Simulation summary

Formula, Case, Theory, Remark, Barrier for 10 Å migration out of its deepest site [eV]
an extra Ru atom in organosilicate glass (SiCOH) with one methyl group to three Si, "charge +1, mean over cells", r²SCAN+rVV10 on r²SCAN geometries, not checked against measurements; the glass is a bond-switching model, 0.66
"one Na interstitial in hydrogenated amorphous silicon carbide, a-SiC:H, at 42% H", "charge q = +1, average of all cells", DD-PBE0 on r²SCAN geometries, not checked against measurements; the glass is a bond-switching model, 0.73
added Ru atom in a-HfAl2O5, "charge q = +2, average of all cells", DD-PBE0 on r²SCAN geometries, not checked against measurements; a learned potential made the glass; an electronic state is unsure, 3.38
added Cu atom in a-GeO2, "charge q = +1, average of all cells", PBEsol on r²SCAN geometries, not checked against measurements; a learned potential made the glass, 0.75
an extra Cu atom in amorphous AlN, "charge +1, mean over cells", DD-PBE0 on r²SCAN geometries, not checked against measurements; a learned potential made the glass; a lower path may be missing, 2.51
an extra K atom in amorphous ZrSiO4, "charge +1, mean over cells", r²SCAN, not checked against measurements; a learned potential made the glass, 3.04
added Ga atom in a-InGaZnO4, "charge q = +3, average of all cells", HSE06 on r²SCAN geometries, not checked against measurements; a learned potential made the glass, 2.98
added Co atom in a-GeSe2, "charge q = +1, average of all cells", r²SCAN+rVV10 on r²SCAN geometries, not checked against measurements; a learned potential made the glass; the guest binds to a flaw of the glass in some cells, 1.12
extra K atom in organosilicate glass (SiCOH) with one methyl group to three Si, "charge q = +1, average of all cells", r²SCAN, not checked against measurements; the glass is a bond-switching model, 0.52
added Cu atom in a-InGaZnO4, "charge q = +2, average of all cells", HSE06 on r²SCAN geometries, not checked against measurements; a learned potential made the glass; a saddle is unconfirmed, 2.28
added Ag atom in a-As2Se3, "charge q = 0, average of all cells", PBEsol on r²SCAN geometries, not checked against measurements; a learned potential made the glass; charge or spin leaves the guest in some cells; the guest binds to a flaw of the glass in some cells, 0.53
added K atom in a-In2O3, "charge q = +1, average of all cells", r²SCAN+rVV10 on r²SCAN geometries, not checked against measurements; a learned potential made the glass, 3.09
added Na atom in a-AlN, "charge q = +1, average of all cells", r²SCAN, not checked against measurements; a learned potential made the glass; a lower path may be missing, 3.19
one excess Mg atom in methyl-terminated silicate glass (SiCOH) having 2 methyl groups per 3 Si atoms, "charge q = +2, average of all cells", PBEsol on r²SCAN geometries, not checked against measurements; the glass is a bond-switching model; a saddle is unconfirmed, 1.98
an extra Y atom in amorphous InGaZnO4, "charge +3, mean over cells", HSE06 on r²SCAN geometries, not checked against measurements; a learned potential made the glass, 3.48
extra Bi atom in OSG (SiCOH) with a methyl group on every Si, "charge q = 0, average of all cells", PBEsol on r²SCAN geometries, not checked against measurements; the glass is a bond-switching model, 1.34
K_i in a-SiCN:H ([H] = 21 at.%), "charge q = +1, average of all cells", HSE06 on r²SCAN geometries, not checked against measurements; the glass is a bond-switching model; the guest binds to a flaw of the glass in some cells; a lower path may be missing, 2.67
an extra Ru atom in borosilicate glass with four B to 15 Si, "charge 0, mean over cells", HSE06 on r²SCAN geometries, not checked against measurements; the glass is a bond-switching model, 0.98
added Mg atom in a-TiO2, "charge q = +2, average of all cells", DD-PBE0 on r²SCAN geometries, not checked against measurements; a learned potential made the glass, 2.33
added Mg atom in a-Si3N4, "charge q = 0, average of all cells", PBEsol on r²SCAN geometries, not checked against measurements; a learned potential made the glass; the guest binds to a flaw of the glass in some cells, 3.50
one excess Cs atom in methyl-terminated silicate glass (SiCOH) having 2 methyl groups per 3 Si atoms, "charge q = +1, average of all cells", DD-PBE0 on r²SCAN geometries, not checked against measurements; the glass is a bond-switching model, 0.87
interstitial K atom in organosilicate glass (SiCOH) with 25% CH2 bridges, "charge q = +1, average of all cells", DD-PBE0 on r²SCAN geometries, not checked against measurements; the glass is a bond-switching model, 1.01
interstitial In atom in borosilicate glass with a B:Si ratio of 4:15, "charge q = +1, average of all cells", r²SCAN+rVV10 on r²SCAN geometries, not checked against measurements; the glass is a bond-switching model, 0.77
interstitial Sb atom in organosilicate glass (SiCOH) with 25% CH2 bridges, "charge q = 0, average of all cells", PBEsol on r²SCAN geometries, not checked against measurements; the glass is a bond-switching model; a lower path may be missing; an electronic state is unsure, 1.82